DFT-PBE predicts that the (11-20) surface of hcp Re (P63/mmc) (8.3 Å film) has a WF of 4.4 eV. In experiments on the (11-20) surface of Re (P63/mmc), the work function is 5.08 eV (single crystal, (11-20) face, clean surface, field emission).

BLYP+D3(BJ) gives Br-site Te (Te_{Br}) in CdI2-type magnesium dibromide (1-in-18 doping, with -0.5% equibiaxial strain parallel to (0001)) a net spin magnetisation per cell of 1 μB and a maximum local spin moment of 0.661 μB.

DFT-PBE predicts that the (110) surface of SnS2 (I-42d) (10.8 Å film) has an electron affinity of 5.1 eV. Experimentally, SnS2 (P-3m1) has an electron affinity of 4.16 eV (single crystal, 300 K, slight surface contamination, possible band bending, XPS and IPES).

DFT (LDA) predicts that a (110) slab of orthorhombic CoPd₂Ni (#47) (film thickness 6.4 Å) (remark: doubtful: the cells may differ in a second way, such as a distortion that only some of them made, so their differences needn't come from the stated change) has a WF of 5.4 eV.

PET-OMAD-S (machine-learned potential) predicts that Au-site Pt (Pt_{Au}) in rhombohedral Mg₅Au (#155) (substituted fraction x = 1/4) has a ΔE_sub of -0.4 eV.

DFT (LDA) gives rhombohedral GeBi₂S₂Te₂ (#160) an elastic constant C44 of 37.53 GPa and a VRH Poisson's ratio of 0.238.

DFT-PBE predicts that the (010) surface of TiVSi2 (Cmmm) (4.2 Å film) has an electronic density of states near the Fermi level (within about 0.2 eV) of 0.798 states/eV per atom.

WC predicts that a (100) slab of monoclinic PbSbS₂Br (#12) (film thickness 20.5 Å) has a computed energy gap of 0.6 eV.

DFT-PBEsol predicts that a (112̄0) slab of trigonal ScGaAlN₃ (#156) (film thickness 6.4 Å) has an ionization potential (IP) of 4.7 eV.

optB88-vdW predicts that S-site As (As_{S}) (site 2 of 4) in monoclinic HfZrS₂Te₂ (#6) (with 12.5% arsenic) has an electronic density of states near the Fermi level (within about 0.4 eV) of 0.220 states/eV per atom.

PET-OMat-S (machine-learned potential) gives a (112̄0) slab of rhombohedral GaAl₃As₃Bi (#160) (film thickness 6.2 Å) a surface energy γ of 0.5 J/m2.

HSE06@PBE gives the (11-20) surface of Cd2SSe (R3m) (8.4 Å film) an ionization potential (IP) of 6.4 eV.

DFT-PBEsol gives the (11-20) surface of Ni2PAs (P-6m2) (8.7 Å film) an electronic density of states near the Fermi level (within about 0.2 eV) of 0.556 states/eV per atom.

DFT (LDA) predicts that a (110) slab of cubic mercury(II) telluride (#216) (film thickness 9.4 Å) (remark: doubtful: it includes the strain energy of another functional's geometry) has a surface energy γ of 0.3 J/m2.

HSE06@PBE predicts that a (001) slab of B1 zinc monoxide (film thickness 19.2 Å) has an electron affinity of 3.9 eV. Measurements on ZnO (P63mc) find an electron affinity of 4.4 eV.

PET-OMat-S (machine-learned potential) gives a neutral Mn vacancy in SrMn2P2 (P-3m1) (30-atom cell, from the pure elements) a formation energy of 1.5 eV.